With HSE06 hybrid DFT, we obtain for Mn$_{4}$LaSr$_{3}$O$_{12}$ [Pmm2] a calculated bandgap energy of 0.00 eV. With r²SCAN+U, we obtain for Rb3Ba2UO6 [C2/m] a U–O nearest-neighbor distance of 2.19 Å, a Ba–O nearest-neighbor distance of 2.70 Å and a Rb–O nearest-neighbor distance of 2.86 Å. With r2SCAN meta-GGA, we obtain for Rh$_{2}$CeB$_{2}$C [I4/mmm] a Ce 5d partial density of states at the Fermi level per eV per Ce atom of 0.28, a Ce 4f partial density of states at the Fermi level per eV per Ce atom of 1.23, a Rh 4d partial density of states at the Fermi level per eV per Rh atom of 0.11, a B 2p partial density of states at the Fermi level per eV per B atom of 0.078 and a C 2p partial density of states at the Fermi level per eV per C atom of 0.043. With r2SCAN meta-GGA, we obtain for Ga$_{4}$Ir$_{3}$Ni [I4/mmm] a modulus of rigidity (G) of 68.4 GPa, an E-modulus of 185 GPa, a Poisson's ratio of 0.35, a crystal density of 14 g/cc, a bulk modulus B of 209 GPa and an A$_{U}$ of 1.1.